DFT results

Q: What does PBEsol give for the rock salt TiC(001) surface (space group #225) (film thickness 12.9 Å)?
A: The surface energy is 1.87 J/m².
As measured, TiC (Fm-3m) has a mean surface energy of 1.19 J/m² (polycrystal).

Task: estimate the r2SCAN result for the (001) face of moganite (SiO₂) (space group #15) (film thickness 3.4 Å).
Answer: surface energy 0.99 J/m²
In the lab, SiO2 (phase not stated) shows a mean surface energy of 0.287 J/m² (surface free energy in vacuo).

Q: What does PET-OMAD-S (machine-learned potential) give for the trigonal strontium aluminum silicide SrAl₂Si₂(112̄0) surface (space group #164) (film thickness 8.4 Å)?
A: The surface energy is 0.90 J/m².

Task: estimate the PBE result for the rhombohedral hafnium niobium carbide HfNbC₂(101̄0) surface (space group #166) (film thickness 5.5 Å) (remark: doubtful: it includes the strain energy of another functional's geometry).
Answer: surface energy 3.61 J/m²

Task: estimate the PBE result for the (110) surface of AgPdAl2 (space group Fm-3m) (11.1 Å film).
Answer: surface energy 0.81 J/m²

Task: estimate the Buckingham (force field) result for the anatase TiO₂(110) surface (film thickness 6.7 Å).
Answer: surface energy 2.22 J/m²
Measurements on TiO2 (anatase, I41/amd) find a mean surface energy of 0.7 J/m².

Task: estimate the PET-OMat-S (machine-learned potential) result for the (010) surface of In3Ga3Sb2As4 (space group Cm) (19.2 Å film).
Answer: surface energy 0.45 J/m²

Task: estimate the PET-OMat-S (machine-learned potential) result for the rhombohedral Ge₄Si₃C(112̄0) surface (space group #160) (film thickness 5.6 Å).
Answer: surface energy 0.59 J/m²